DFT results

Compound	Symmetry	Functional	Result
FePt4Au	P4/mmm	r²SCAN	interband ε2 (3 eV) 12; interband ε2 (5 eV) 5.7
Ca2YAgTe4	P2/m	r2SCAN+rVV10	mean electron effective mass 0.40 m_e
Ag(NH3)CN	Pbcm	r2SCAN+rVV10	energy above hull 181 meV/atom; cohesive energy 3.97 eV/atom; density 3.37 g/cm³
La5ZnPb3	P6_3/mcm	r²SCAN	bulk modulus 48 GPa
Hf2NbGa	P4/mmm	r²SCAN	absorption of a small sphere in water (400 to 700 nm) 12 μm²/μm³; absorption of a small sphere in water (700 to 1350 nm) 5.9 μm²/μm³
VTeSe4	C2/m	r2SCAN+rVV10	states at Fermi level with spin-orbit coupling 0.19 per eV per atom
Y2Pt9Cu	P4/mmm	r²SCAN	mean Bader charge (Y) 1.80 e; mean Bader charge (Pt) -0.45 e; mean Bader charge (Cu) 0.48 e
LaRh2Ir	R-3m	HSE06	calculated band gap 0.00 eV